a-InGaZnO4 (low density, 5.24 g/cc), In atom (bonded to 5 O at 2.01 to 2.48 Å), pristine structure from quench run 6 by LAK on r2SCAN geometries (remark: such values missed their lab check, which had only other elements; a learned potential made the glass) => ¹¹⁵In quadrupole coupling C_Q (eQV_zz/h) 379 MHz